low-cristobalite SiO2(101) carrying 4.9 single silanol (≡Si–OH) sites per nm², etch step (*O)2SiF2 + HCl(g) + NH3(g) → (*O)SiClF2 + *OH + NH3(g) (HCl breaking the Si-O back bond, with NH3 as the proton's relay; once the site has reacted with 1 HF), 1.63 nm² cell
functional: r2SCAN+rVV10
remark: this method missed its lab check on barriers; a higher saddle may lie on the way; the saddle covers only a later part of the step
TS energy relative to isolated reactants: -0.54 eV